Calculated properties

| Compound | Symmetry | System | Theory | Remark | Result |
|---|---|---|---|---|---|
| gas-phase reaction Si(nPr)(NMe2)3 → SiH(NMe2)3 + propene | - | - | transition-state theory on r2SCAN-D4//PBE0-D3(BJ) | not checked against measurements | log10 of the high-pressure rate constant in s⁻¹ (200 °C) -23.3; log10 of the high-pressure rate constant in s⁻¹ (300 °C) -17.0; log10 of the high-pressure rate constant in s⁻¹ (400 °C) -12.5 |
| amorphous In-Ga-Zn oxide (In:Ga:Zn = 1:1:2) | - | Zn atom (bonded to 4 O; 3.83 Å from the defect) at interstitial H (charge -1; as H on metal; nearest metals Ga at 1.6 Å, Ga at 2.4 Å, In at 2.4 Å, Zn at 2.5 Å and Zn at 3.2 Å) | r²SCAN | not checked against measurements; a learned potential made the glass; usually not the lowest form at this charge; without the cell's charged background, about 0.2 eV higher per unit of positive charge; with the core hole its sign may differ | initial-state Zn 1s binding-energy shift (relative to its element's mean in the defect-free film) -0.03 eV; initial-state Zn 1s binding-energy shift (relative to the same atom without the defect) 0.27 eV |
| freestanding HfO2 membrane with (100) faces and 6 cation layers, derived from the monoclinic P21/c polymorph | - | 2 HCl adsorbed on each surface per 27 Å² cell | r2SCAN+rVV10 | not checked against measurements | surface energy (mean of both faces, relative to the crystal and free HCl at 0 K) -0.15 J/m²; energy relative to the bulk monoclinic (P21/c) phase and free HCl at 0 K -43.7 meV per cation; energy change from the bare film (per HCl taken up, negative if favorable) -2.000 eV |
| a free-standing (210) film of 16 cation layers cut from rock salt (Fm-3m) MgO | - | 2×1 cell, with 2 H2O taken up on each face per 39 Å² cell | r2SCAN+rVV10 | not checked against measurements | effective coordination number in cation layer 1 (counted from the surface, mean of both faces) 4.8; effective coordination number in cation layer 2 (counted from the surface, mean of both faces) 5.8; effective coordination number in cation layer 3 (counted from the surface, mean of both faces) 6.0; effective coordination number in cation layer 4 (counted from the surface, mean of both faces) 6.0; effective coordination number in cation layer 5 (counted from the surface, mean of both faces) 6.0; effective coordination number in cation layer 6 (counted from the surface, mean of both faces) 6.0 |
| zb-GaN:Ca,Ge with Ca on 16.7% and Ge on 16.7% of cation sites | - | no applied stress, one SQS realization with cell contents Ga32Ca8Ge8N48 | GGA-PBEsol | not checked against measurements | lattice constant a 4.606 Å |
| amorphous InGaZnO4 (a-InGaZnO4) | - | O atom (bonded to 2 In and 1 Zn; 3.87 Å from the defect) at an O vacancy (charge 0; the missing O was bonded to 2 Ga and 1 Zn; nearest metals Ga at 1.6 Å, Zn at 1.6 Å, Ga at 1.7 Å, Zn at 3.1 Å and In at 3.3 Å) | r²SCAN | such values missed their lab check; a learned potential made the glass | quadrupole coupling C_Q of ¹⁷O 3.85 MHz; field-gradient asymmetry η 0.38 |
| wurtzite Al0.67Sc0.33N doped with 16.7% Ga on the cation sites | - | no applied stress, one SQS realization with cell contents Al24Sc16Ga8N48 | DFT-LDA | - | lattice constant a 3.249 Å; lattice constant c 4.985 Å |
| wurtzite AlN doped with 25% Nd on the cation sites | - | no applied stress, one SQS realization with cell contents Al36Nd12N48 | HSE | the same calculation in r2SCAN+rVV10 missed its lab check | electromechanical coupling kt² 6.0 % |
| an isolated pair of neutral Ru and W atoms | - | lowest electronic state found, spin-unrestricted | scalar-relativistic MP2 | less sure, as one determinant describes the pair poorly; unlike r2SCAN's | net number of unpaired spins (2 Å apart) 0.00 |
| amorphous Al2O3 bearing 7.2 OH groups per square nanometer | - | C atom (bonded to H and 2 C; one of 5 alike) of intact adsorbed benzaldehyde, surface coverage 0.90 nm⁻² | r2SCAN ΔSCF on r2SCAN+rVV10 geometries | not checked against measurements; one small patch, and a learned potential made the glass; the surface is metastable, as it has a lower form; less sure, as electrons probably drifted into a level that the hole pulls down | core-level C 1s binding-energy shift (relative to C bonded to H and 2 C in gaseous benzaldehyde, 1.39 and 1.39 Å from its heavy neighbours) -0.07 eV; final-state (screening) part of the C 1s shift (relative to C bonded to H and 2 C in gaseous benzaldehyde, 1.39 and 1.39 Å from its heavy neighbours) -0.84 eV |
| monomeric trimethylaluminum on bare Ag(111) | - | adsorbed without dissociation, 0.87/nm² | vdW-DF2 | the same calculation in r2SCAN+rVV10 missed its lab check | adsorption energy (against half a free Al2Me6 molecule) -0.21 eV |
| RuCpEt(CO)2 adsorbed on W(110), with half a layer of O in threefold hollows (2×1) | - | adsorbed without dissociation, 0.88/nm² | r2SCAN+rVV10 | not checked against measurements | adsorption energy (negative if bound) -1.55 eV |
| elementary step SiIN(C(CH3)(NCH3))(CH3)* → SiI* + Me-amd* on NiSi(111) with mixed Ni/Si termination | - | Me-amd: N,N'-dimethylacetamidinate | optB88-vdW//rev-vdW-DF2 | not checked against measurements | reaction energy (each species adsorbed separately) -0.82 eV |
| CCHCHCO* dissociation to CCHCHC* + O* on O/Rh(111) with an initial coverage of 6.0 O atoms/nm² | - | surface cell area 1.01 nm² | rev-vdW-DF2 | this method missed its lab check on clean surfaces' barriers; the layer rearranges into a higher form than its reference, and a lower one may exist | activation barrier from the adsorbed reactant 2.09 eV; reverse activation barrier from the separately adsorbed products 1.60 eV; energy of the transition state less that on the clean surface, both relative to the gas 1.30 eV |
| gaseous ZrF3(NMe2) | - | name: (dimethylamido)trifluorozirconium | ωB97M-V//ωB97X-D3(BJ) | - | Zr 4d share of the extra electron's orbital in the relaxed anion 57 %; Zr 5s share of the extra electron's orbital in the relaxed anion 32 %; share of the extra electron's orbital in the relaxed anion that lies outside the free atoms' occupied shells 4 %; root-mean-square radius of the extra electron's orbital in the relaxed anion 1.9 Å |
| isolated neutral Cs–Ir atom pair | - | pair energy minus the sum of the isolated-atom energies, lowest state found | scalar-relativistic CCSD(T) | not checked against measurements; less sure, as one determinant describes the pair poorly | interaction energy (0.6 Å apart) 2499.3 eV; interaction energy (0.7 Å apart) 1446.2 eV; interaction energy (0.8 Å apart) 866.7 eV |
| TiP-type HfP | P63/mmc | - | rev-vdW-DF2 | not checked against measurements | harmonic enthalpy of formation at 298 K (from solid Hf and black phosphorus) -1.333 eV/atom |
| KCu4As2 | R-3m | r2SCAN structure | LAK + Boltzmann transport with a constant relaxation time | the same calculation in r2SCAN missed its lab check on Hall coefficients for a constant mean free path; the mean Hall coefficient's sign depends on the scattering that is assumed; so anisotropic that a polycrystal's value can lie far from the mean; numerically unsure, as it hardly conducts in one direction | ordinary weak-field Hall coefficient at 295 K (negative if electron-like) (field along a) -1.80 ×10⁻¹⁰ m³/C; ordinary weak-field Hall coefficient at 295 K (negative if electron-like) (field along c) 4.16 ×10⁻¹⁰ m³/C; ordinary weak-field Hall coefficient at 295 K (negative if electron-like) (averaged over directions) 0.186 ×10⁻¹⁰ m³/C |
| 4H-silicon carbide | - | B_C-B_C pair, 4H polytype, charge -1, spin 1/2, on the quasi-cubic site of C and the quasi-cubic site of C, about Cs symmetry, nucleus: Si with 3 C at 1.89 to 1.90 Å and 1 B at 1.92 Å, 1.92 Å from the atom with the most spin, mean of 2 alike | HSE | - | net spin on the atom (in its Voronoi cell) 0.002 electrons; net s spin on the atom (in its PAW sphere) -0.002 electrons; net p spin on the atom (in its PAW sphere) -0.003 electrons; net d spin on the atom (in its PAW sphere) 0.003 electrons |
| elementary step C2H4* + O* → CH2CH* + OH* on Mo(111) | - | - | RPBE//rev-vdW-DF2 | - | activation barrier from the separately adsorbed reactants 1.05 eV |
| aqueous cleavage of the Sn-O bond of Sn(OH)3-OSi(OH)3 (a cluster model of a silicate of Sn) by acid hydrolysis with H3O⁺ | - | 1 M etchant, +3 explicit H2O, hydrolytic cleavage | ωB97M-V/SMD//B3LYP-D4 | this method missed its lab check; includes the metal's uptake of water; the metal may hold too few waters; forms with a further bridge, which can be much lower, were left out | electronic energy of the reactant complex relative to the separated reactants -126.6 kJ/mol; electronic energy of the transition state relative to the separated reactants (Sn-O breaks) -80.6 kJ/mol; electronic energy of the product complex relative to the separated reactants -89.6 kJ/mol |
| rutile TiO2 with 1 Ti replaced by Be and 1 by W in a supercell of 8 formula units | - | lowest-energy config. found, stress = 0, SG P1, ideal rutile axes, a ≤ b | DFT-LDA | not checked against measurements; the rutile cell is partly reconstructed; the cell is polar, so this may be a frozen ferroelectric's response; undoped rutile TiO2 comes out much too soft; includes local shifts around the defects | ionic polarization from formal charges 22.3 μC/cm² |
| low-k organosilicate glass (SiCOH) with a 2:3 CH3:Si ratio (Si27C18O45H54 supercell) | - | reaction Si-CH3 + HCl → Si-Cl + CH4 of one molecule with one Si-CH3 bond, a single typical 1.84 Å bond between the attacked Si (bound to 3 O, 1 C) and the leaving C (bound to 3 H, 1 Si, angles to the bond 111°, 111°, 111°) | r2SCAN+rVV10 | not checked against measurements; the glass is a bond-switching model | energy of the molecule beside the bond before it reacts (relative to the free gas and the empty glass) -0.26 eV |
| a-InGaZnO (In:Ga:Zn = 1:3:2) | - | Zn atom (bonded to 4 O at 1.94 to 2.03 Å), undefected host, quenched structure no. 5 | HSE06 on r2SCAN geometries | such values missed their lab check; a learned potential made the glass | quadrupole coupling C_Q of ⁶⁷Zn -14.5 MHz |
| single adsorbed Co atom on Co(0001) with S coadsorbed at 0.25 ML | - | - | RPBE | the added element's arrangement is assumed | distance to the nearest Co atom (at the easiest hop's saddle) 2.27 Å; height above the clean surface's outermost atom (at the easiest hop's saddle) 0.23 Å; Bader charge (at the easiest hop's saddle) 0.45 e; magnitude of its Hirshfeld spin moment (at the easiest hop's saddle) 2.09 μB |
| a-InGaZnO (In:Ga:Zn = 5:1:3) | - | Zn atom (bonded to 4 O; 3.11 Å from the defect) at interstitial H (charge -1; as H on metal; nearest metals Zn at 1.7 Å, In at 2.0 Å, In at 3.0 Å, Zn at 3.1 Å and In at 3.5 Å) | HSE06 on r2SCAN geometries | such values missed their lab check; a learned potential made the glass; usually not the lowest form at this charge; the sign means little, as η is near 1 | quadrupole coupling C_Q of ⁶⁷Zn -17.7 MHz |
| alpha-cristobalite SiO2 (101) surface, single silanol coverage 4.9 /nm² | - | reaction O-Hf(NEtMe)3* + H2O + H2O → O-Hf(NEtMe)2(OH)* + HNEtMe + H2O (co-reactant's ligand exchange; following O-H* + Hf(NEtMe)4 → O-Hf(NEtMe)3* + HNEtMe; the grafted Hf is bonded to one O and one OH of the surface), 1.63 nm² surface cell | RPBE//r2SCAN+rVV10 | r2SCAN+rVV10 missed its lab check on barriers | activation barrier (from the adsorbed state) 0.62 eV; transition-state energy (relative to the separated reactants) 0.11 eV; reverse barrier (from the adsorbed products) 0.67 eV; overall barrier (largest rise from any state to a later one, desorption included) 0.62 eV |
| diamond (carbon) | - | Fe_i defect, [defect] = 1×10²⁰ cm⁻³, q = -2, ignoring scattering from mobile carriers | PBEsol (partly with r2SCAN force constants) + T-matrix and Boltzmann transport | the same calculation in r2SCAN missed its lab check on dopants that give free carriers; from a small supercell, whose images affect the defect strongly | lattice thermal conductivity at 200 K 784 W/(m K); lattice thermal conductivity at 400 K 337 W/(m K); lattice thermal conductivity at 600 K 292 W/(m K) |
| gas-phase dissociative electron attachment e⁻ + Mo(O)Et → MoEt⁻ + O | - | - | ωB97M-V//ωB97X-D3(BJ) | not checked against measurements | thermochemical threshold energy at 0 K 5.46 eV |
| twofold-coordinated N with a dangling bond (bonded to two Si) near the Si3N4/Si(001) interface | - | 0.1 Å into the Si from interface 2, total charge 0, reaction: N-H → bare N + H in a nearby bond | RPBE | one path at one site in one model; not checked against measurements | forward barrier 2.44 eV; reverse barrier 0.76 eV; reaction energy (final less initial state) 1.68 eV |
| isolated neutral Zn–Zr atom pair | - | lowest-energy electronic state found | scalar-relativistic r2SCAN | - | highest occupied orbital energy (0.3 Å apart) -3.56 eV; highest occupied orbital energy (0.35 Å apart) -3.94 eV; highest occupied orbital energy (0.4 Å apart) -2.29 eV; highest occupied orbital energy (0.45 Å apart) -3.65 eV; highest occupied orbital energy (0.5 Å apart) -4.24 eV; highest occupied orbital energy (0.6 Å apart) -4.36 eV |
| SiHF2(a) → SiF2(a) + H(a) on the Si-terminated (10-12) face of TaSi2 | - | - | rev-vdW-DF2 | this method missed its lab check | activation barrier from the adsorbed reactant 0.34 eV |